Within GGA-PBEsol, LaScSe₂O₂ (space group Aea2) (remark: doubtful: the cell and its end members may not have kept one structure) is found to have a ΔE_mix vs. Cmce ScSeO and Cmce LaSeO of 55.95 meV/atom.